Calculated properties

With GGA-PBE, we obtain for P substituting for Sn in SnGe5Si2 [P3m1] (1 in 4) a substitution energy of 0.02 eV. Calculations on the point defect Co_Cu in hexagonal Al1 Cu1 [P-6m2, No. 187] (substitution level 1/18) with PET-OMat-S (machine-learned potential) yield a substitution energy of -0.56 eV. With r²SCAN, we obtain for the point defect Hg_Al (11-fold site) in trigonal Al3 Cu2 [P-3m1, No. 164] (doped at 1 in 27, biaxially strained by +1.6% in the (0001) plane) (remark: doubtful) a substitution energy of 0.42 eV. Calculations on the point defect La_Ba in rhombohedral BaTiO3 [R3m, No. 160] (doped at 1 in 7, biaxially strained by -1% in the (0001) plane) with WC (remark: doubtful: it includes the strain energy of another functional's geometry) yield a substitution energy of -0.95 eV.